DFT results

Rb2GeP2 [No. 72] by G0W0 with the Bethe-Salpeter equation (from r2SCAN) => G0W0-BSE energy of the first direct exciton 2.09 eV, calculated electron–hole binding energy counted in the optical gap E_opt 0.60 eV
Cd2Cs2S3 [No. 12] by AMSET without the carriers' screening of phonons (r2SCAN's bands fitted to HSE06's, with spin-orbit coupling) => Fröhlich scattering fraction for holes in the impurity-free crystal at 900 K 95 %, p-type power factor anisotropy at 900 K (AMSET, best-axis peak over worst-axis value at the same doping) 9.3, AMSET best-axis power factor S²σ at optimal hole doping at 900 K 3.1 μW/(cm K²), electrical conductivity σ computed with AMSET for 10¹⁹ cm⁻³ hole doping at 900 K 1 S/cm, hole mobility at p = 10¹⁹ cm⁻³ and 900 K (AMSET) 0.0 cm² V⁻¹ s⁻¹